DFT results

AlN (aluminum nitride), tantalum substitutional on aluminum, charge +1, spin 1/2, about Cs symmetry, nucleus: N with 3 Al at 1.89 to 1.90 Å and 1 Ta at 2.03 Å, 2.03 Å from the atom with the most spin by PBEsol on HSE06 geometries => isotropic ¹⁴N hyperfine coupling a -1.17 MHz, axial ¹⁴N hyperfine coupling b (A∥ = a + 2b) 2.63 MHz, quadrupole coupling eQVzz/h of ¹⁴N 0.51 MHz, net spin on the atom (in its Voronoi cell) 0.066 electrons